DFT results

formula, space group, system, method, result
Pb3FeNb2O9, P-3m1, on the lattice of Ba3FeNb2O9, MS0, net spin moment 0.27 μ_B/atom
chalcopyrite Ga0.5Al0.5As, -, -, GGA-PBEsol, E − E(P-4m2) -0.57 meV atom⁻¹
Ni3Cu, I4/mmm, -, GGA-PBEsol, net spin moment 0.38 μ_B/atom
Nb4Co3Ir, I4/mmm, uniaxial strain ∥ [110]: -3%, PET-MAD-S 1.6 (machine-learned potential), atomic volume 14.4 Å³ per atom